Computed values

With r2SCAN, we obtain for rhombohedral KLi3N4O12 (space group R32) a calculated density of 2.31 g/cm^3, an energy relative to the most stable decomposition products of 29 meV/atom and a cohesion energy of 3.95 eV atom⁻¹. Calculations on SrHSeBr (space group C2/m) with optB86b-vdW yield a calculated density of 3.53 g/cm^3 and an energy relative to the most stable decomposition products of 91 meV/atom. With r2SCAN+rVV10, we obtain for monoclinic Ge2Se3 (space group P2_1) a calculated density of 4.28 g/cm^3 and a cohesion energy of 3.43 eV atom⁻¹. Calculations on monoclinic BeKBO3 (space group C2/m) with r2SCAN+rVV10 yield a calculated density of 2.51 g/cm^3, an energy relative to the most stable decomposition products of 39 meV/atom and a cohesion energy of 5.91 eV atom⁻¹. Calculations on CaZrF6 (space group P42/m) with r2SCAN yield a calculated density of 3.99 g/cm^3, an energy relative to the most stable decomposition products of 6 meV/atom and a cohesion energy of 5.77 eV atom⁻¹. With r2SCAN, we obtain for triclinic TaMg2CuO5 (space group P1) a calculated density of 6.07 g/cm^3 and a cohesion energy of 5.87 eV atom⁻¹. Calculations on orthorhombic Mo3WNa4O14 (space group Cmc2_1) with r2SCAN+rVV10 yield a calculated density of 4.25 g/cm^3, an energy relative to the most stable decomposition products of 9 meV/atom and a cohesion energy of 5.47 eV atom⁻¹. With r2SCAN+rVV10, we obtain for CaPtSi (space group Pnma) a calculated density of 7.90 g/cm^3, an energy relative to the most stable decomposition products of 40 meV/atom, a cohesion energy of 5.39 eV atom⁻¹ and an electronic DOS g(EF) of 0.44 per eV per atom.